According to r2SCAN meta-GGA, Lu2Cu2In (P4/mbm) has a formation energy of -0.43 eV per atom.